We ran r²SCAN molecular dynamics on one impact of a neutral 15 eV He atom on bare W(100) (incident along the normal, on a line that passes 0.70 Å from W at the top and 1.57 Å from W 1.5 Å below the top, slab at 0 K, depths below the host's highest atom, negative above it) (remark: one trajectory, not a mean) and found that its depth coordinate of the projectile at time 16.6 fs is -0.85 Å, its depth coordinate of the projectile at time 24.4 fs is -1.26 Å, its depth coordinate of the projectile at time 32 fs is -1.86 Å, its depth coordinate of the projectile at time 42 fs is -2.77 Å and its depth coordinate of the projectile at time 49.4 fs is -3.49 Å.
We ran r²SCAN-D4//ωB97X-D3(BJ) on gaseous RuCpCl(CO) (name: carbonylchloro(cyclopentadienyl)ruthenium) (remark: not checked against measurements) and found that its IE_v is 8.00 eV, its adiabatic ionisation energy is 7.83 eV, its EA_vert is 1.42 eV, its adiabatic electron affinity is 1.83 eV and its E(neutral) − E(anion) at the anion's equilibrium geometry is 2.02 eV.
We ran optB88-vdW on rev-vdW-DF2 geometries on an ordered monolayer of the thiol C8H18S (R-SH → RS* + ½ H2, R = octyl) on clean (100) facet of TiN (grafting density 3.2 molecules/nm², 2 per simulation cell) (remark: not checked against measurements; noisy by about 0.05 eV) and found that its bare-substrate work function is 3.19 eV.
When an O atom (bonded to 3 Ga at 1.88 to 1.91 Å) in am-Ga<sub>2</sub>O<sub>3</sub> (melt-quench model no. 2, without defects) is calculated with HSE06 on r²SCAN geometries (remark: such values missed their lab check; a learned potential made the glass), the ¹⁷O quadrupole coupling constant (C_Q) is 5.07 MHz.
We ran binary-encounter-Bethe (BEB) theory on Hartree-Fock orbitals with an ωB97M-V threshold on gaseous TiCpBr2 (name: dibromo(cyclopentadienyl)titanium) (remark: not checked against measurements; Hartree-Fock's electronic state may differ from DFT's) and found that its total ionization cross section at an incident electron energy of 50 eV is 20.7 Å², its total ionization cross section at an incident electron energy of 70 eV is 21.5 Å², its total ionization cross section at an incident electron energy of 100 eV is 20.6 Å², its total ionization cross section at an incident electron energy of 200 eV is 16.0 Å², its total ionization cross section at an incident electron energy of 500 eV is 9.28 Å² and its total ionization cross section at an incident electron energy of 1000 eV is 5.60 Å².
We ran HSE06 (relaxed in HSE06) on N on O's site in amorphous In-Ga-Zn oxide (In:Ga:Zn = 4:2:3) (at an O site originally bonded to In at 2.07 Å, In at 2.10 Å, In at 2.17 Å) (remark: a learned potential made the glass; not checked against measurements, and a related check on crystals missed; one site in one model) and found that its correlation energy U is 0.27 eV.
We ran HSE06 on r²SCAN geometries on an O atom (bonded to 4 In; 2.91 Å from the defect) at interstitial H (charge -1; as a hydroxyl; nearest metals Zn at 2.3 Å, In at 2.6 Å, In at 2.8 Å, Zn at 2.9 Å and In at 2.9 Å) in In-Ga-Zn oxide (amorphous, 5:1:6 metal atomic ratio) (remark: such values missed their lab check; a learned potential made the glass; it may ionize in a larger cell; metals trap two of the electrons, and in HSE06 such forms are almost never as stable as charge +1) and found that its ¹⁷O quadrupole coupling constant (C_Q) is -3.60 MHz.
When interstitial Zn in GeSi3 (P-4m2) (an ordered alloy) is calculated with DD-RSH-CAM (remark: a charge may not be stable; a lower state may be missing; this method missed its lab check), the (2+/1+) thermodynamic transition level above the valence band edge is 0.25 eV and the (2+/1+) thermodynamic transition level below the conduction band edge is 0.64 eV.
We ran r2SCAN on a Ga atom (bonded to 4 O; 3.27 Å from the defect) at an O vacancy holding one H (charge +1; as H on metal; the missing O was bonded to 3 In and 1 Ga; nearest metals Ga at 1.9 Å, In at 2.2 Å, In at 2.4 Å, In at 2.6 Å and Ga at 3.6 Å) in am-InGaZnO<sub>4</sub> (remark: not checked against measurements; a learned potential made the glass; without the cell's charged background, about 0.2 eV higher per unit of positive charge; with the core hole its sign may differ) and found that its initial-state Ga 1s core-level shift (CLS) from the mean Ga binding energy in the defect-free film is -0.08 eV and its initial-state chemical shift of the Ga 1s XPS binding energy from the same atom's defect-free value is 0.02 eV.
When tricarbonyl(trimethylenemethane)ruthenium adsorbed on a full inhibitor layer of ethanol (bound by EtOH → C2H5O* + ½ H2; 5.7 per nm²) on clean Ru(0001) surface (surface cell area 1.57 nm²) is calculated with transition-state theory on optB88-vdW//r²SCAN+rVV10 (remark: not checked against measurements; it binds more strongly between the inhibitors; rates may be too high at low temperature; with estimated vibrations), the common logarithm of k<sub>des</sub> in s⁻¹ for the molecularly adsorbed species leaving intact at 150 °C is 12.1.
When a single Ir adatom on Cu(100) is calculated with r²SCAN+rVV10, the shortest adatom–Cu bond length at the global-minimum site is 2.39 Å, the adatom height at the lowest-energy site, relative to the outermost atom of the clean surface is 1.55 Å, the Bader partial charge at the energetically preferred site is -0.51 e and the adatom local spin magnetic moment, magnitude, by Hirshfeld analysis at the energetically most favorable site is 0.55 Bohr magnetons.
When Y-doped tetragonal (P42/nmc) ZrO<sub>2</sub> with Y on 6.25% of cation sites and compensating vacancies on 1.56% of O sites (in-plane lattice fixed to the polar phase's (001) plane at -2% biaxial strain, most stable orientation of this phase, one Zr<sub>30</sub>Y<sub>2</sub>O<sub>63</sub> special quasirandom structure) is calculated with PBEsol (remark: the same calculation in r2SCAN+rVV10 missed its lab check), the mean static relative permittivity at constant strain is 36.9, the out-of-plane static permittivity at fixed strain, fourfold axis in plane is 45.8, the minimum principal value of the static relative permittivity tensor at fixed strain is 22.5, the intermediate principal static dielectric constant (strain-clamped) is 41.4 and the largest principal low-frequency dielectric constant, clamped (fixed strain) is 46.9.
We ran transition-state theory on r²SCAN+rVV10 on the reaction O-H* + Ru(PhEt)(Et-chd) → O-Ru(Et-chd)(PhEt·H)* (Ru(PhEt)(Et-chd) = (1-ethyl-1,4-cyclohexadiene)(ethylbenzene)ruthenium) on amorphous SiO2 with 4.1 OH per nm² (1.45 nm² cell, gas at 10 Pa) (remark: this method missed its lab check on sticking probabilities; a lower path may exist; an approximate top, which may be no true saddle; one patch of a glass that a learned potential made; the adsorbed and transition states count from slightly different forms of the surface; the slab has a lower form; with estimated vibrations) and found that its log10 of the prefactor of the reaction from the adsorbed state in s⁻¹ at 250 °C is 12.7 and its common logarithm of the forward reaction rate coefficient (per second, from the adsorbed state) at 250 °C is 0.5.
We ran rev-vdW-DF2 on the reaction Ni(tmeda)Cl2* + Si* → Ni(tmeda)Cl* + SiCl* on Ni/Si-terminated NiSi(111) (tmeda: tetramethylethylenediamine) (remark: this method puts whole depositions too far uphill) and found that its surface reaction energy ΔE, each adsorbate in its own cell is -1.75 eV.
We ran ωB97M-V//ωB97X-D3(BJ) on the gas-phase dissociation Rh(EtCp)(C2H4)⁻ → Rh(EtCp)⁻ + C2H4 (remark: not checked against measurements) and found that its dissociation energy at 0 K is 2.25 eV.
We ran ωB97M-V//ωB97X-D3(BJ) on the gas-phase dissociative electron attachment e⁻ + SnH2(OMe)2 → SnH(OMe)2 + H⁻ (remark: not checked against measurements) and found that its thermodynamic energy threshold E<sub>thr</sub> at 0 K is 2.31 eV.